Calculated properties

When AsKMg (P4/nmm) is calculated with DFT (r2SCAN), the theoretical band gap is 1.79 eV.